First-principles data

r2SCAN+rVV10//rev-vdW-DF2 gives CH<sub>3</sub>C(CH<sub>3</sub>)O* on Mo(110) (remark: the same calculation in rev-vdW-DF2 missed its lab check on binding energies) a ΔG of adsorption at 200 °C and a pressure of 10 Pa, harmonic adsorbate model of -0.78 eV, a ΔG of adsorption at 300 °C and a pressure of 10 Pa, harmonic adsorbate model of -0.49 eV and a ΔG of adsorption at 400 °C and a pressure of 10 Pa, harmonic adsorbate model of -0.21 eV.
r2SCAN+rVV10//rev-vdW-DF2 gives NH<sub>3</sub> adsorbed on the (110) facet of tetragonal-phase MoSi<sub>2</sub> terminated by molybdenum and silicon (remark: the same calculation in rev-vdW-DF2 missed its lab check on binding energies) a ΔG of adsorption at 200 °C and a pressure of 10 Pa, harmonic adsorbate model of -0.12 eV, a ΔG of adsorption at 300 °C and a pressure of 10 Pa, harmonic adsorbate model of 0.10 eV and a ΔG of adsorption at 400 °C and a pressure of 10 Pa, harmonic adsorbate model of 0.31 eV.
rev-vdW-DF2 gives Ru(EtCp)2 adsorbed on Ru(10-15) (remark: this method missed its lab check on binding energies) a ΔG of adsorption at 200 °C and a pressure of 10 Pa, harmonic adsorbate model of -1.93 eV, a ΔG of adsorption at 300 °C and a pressure of 10 Pa, harmonic adsorbate model of -1.65 eV and a ΔG of adsorption at 400 °C and a pressure of 10 Pa, harmonic adsorbate model of -1.38 eV.
optB88-vdW//rev-vdW-DF2 gives Al(CH<sub>3</sub>CH(CH<sub>2</sub>)CH<sub>3</sub>)Br<sub>2</sub> adsorbed at the (110) face of Al<sub>3</sub>Ta with Al termination (remark: the same calculation in rev-vdW-DF2 missed its lab check on binding energies) a ΔG of adsorption at 200 °C and a pressure of 10 Pa, harmonic adsorbate model of -0.82 eV, a ΔG of adsorption at 300 °C and a pressure of 10 Pa, harmonic adsorbate model of -0.53 eV and a ΔG of adsorption at 400 °C and a pressure of 10 Pa, harmonic adsorbate model of -0.25 eV.
optB88-vdW//rev-vdW-DF2 gives atomically adsorbed chlorine on the silicon-terminated (210) face of TiSi (indexed with b < c < a) (remark: the same calculation in rev-vdW-DF2 missed its lab check on binding energies) a ΔG of adsorption at 200 °C and a pressure of 10 Pa, harmonic adsorbate model of -2.79 eV, a ΔG of adsorption at 300 °C and a pressure of 10 Pa, harmonic adsorbate model of -2.59 eV and a ΔG of adsorption at 400 °C and a pressure of 10 Pa, harmonic adsorbate model of -2.39 eV.
rev-vdW-DF2 predicts that BH<sub>2</sub>F* on Ir(211) (remark: this method missed its lab check on binding energies; a bond is so stretched that an adsorbate may be little more than its pieces; some starts fell apart, so it may be short-lived) has a ΔG of adsorption at 200 °C and a pressure of 10 Pa, harmonic adsorbate model of -0.15 eV, a ΔG of adsorption at 300 °C and a pressure of 10 Pa, harmonic adsorbate model of 0.10 eV and a ΔG of adsorption at 400 °C and a pressure of 10 Pa, harmonic adsorbate model of 0.34 eV.
optB88-vdW//rev-vdW-DF2 gives HF adsorbed on Al-terminated γ-TiAl(110) (remark: the same calculation in rev-vdW-DF2 missed its lab check on binding energies; some starts fell apart, so it may be short-lived) a ΔG of adsorption at 200 °C and a pressure of 10 Pa, harmonic adsorbate model of 0.63 eV, a ΔG of adsorption at 300 °C and a pressure of 10 Pa, harmonic adsorbate model of 0.81 eV and a ΔG of adsorption at 400 °C and a pressure of 10 Pa, harmonic adsorbate model of 0.99 eV.
optB88-vdW//rev-vdW-DF2 predicts that Ti(CH<sub>3</sub>)Cl<sub>3</sub> adsorbed on Si-terminated TiSi<sub>2</sub>(111) (Strukturbericht C54) (remark: the same calculation in rev-vdW-DF2 missed its lab check on binding energies; some starts fell apart, so it may be short-lived) has a ΔG of adsorption at 200 °C and a pressure of 10 Pa, harmonic adsorbate model of 0.27 eV, a ΔG of adsorption at 300 °C and a pressure of 10 Pa, harmonic adsorbate model of 0.55 eV and a ΔG of adsorption at 400 °C and a pressure of 10 Pa, harmonic adsorbate model of 0.82 eV.
r2SCAN+rVV10//rev-vdW-DF2 gives SiCl<sub>2</sub>* on Rh(211) (remark: the same calculation in rev-vdW-DF2 missed its lab check on binding energies; some starts fell apart, so it may be short-lived; the slab's lower magnetic state isn't used) a ΔG of adsorption at 200 °C and a pressure of 10 Pa, harmonic adsorbate model of -3.20 eV, a ΔG of adsorption at 300 °C and a pressure of 10 Pa, harmonic adsorbate model of -2.94 eV and a ΔG of adsorption at 400 °C and a pressure of 10 Pa, harmonic adsorbate model of -2.69 eV.